{"formula": "tetragonal Pb5Bi2O2", "sg": "P4/mmm, no. 123", "case": "on the lattice of Ba5Bi2O2", "xc": "DFT (r2SCAN)", "mean distance to the nearest neighbour [Å]": 2.880, "mean distance from the Pb site to its 2 nearest neighbours [Å]": 2.683}
{"formula": "Hg4SeS3", "sg": "Cmmm", "case": "on the lattice of Pb4SeS3", "xc": "DFT (r2SCAN)", "mean distance to the nearest neighbour [Å]": 2.996, "mean distance from the Hg site to its 6 nearest neighbours [Å]": 3.014}